Formula	Case	Theory	Remark	E_seg vs. substitutional solute in bulk CuAl₂ (E_seg < 0: segregation favored) [eV]
Mn substituting on the Al site at the (211) twin interface in the θ phase CuAl₂	Al-site substitution, d = 1.5 Å from the GB plane, GB area per solute 0.74 nm²	DFT (r2SCAN)	not checked against measurements	-0.26